Computed values

Q: What does r²SCAN with HSE06 band edges give for a tin substitutional on bismuth (Sn_Bi) in BGO (Bi4Ge3O12) (in the growth regime where the defect forms most readily)?
A: The formation energy with Fermi level in mid gap is 1.47 eV.

Task: estimate the DFT-r2SCAN result for Ga3 O7 P1 (R3m).
Answer: nearest neighbours (P–O) 1.52 Å and nearest neighbours (Ga–O) 1.86 Å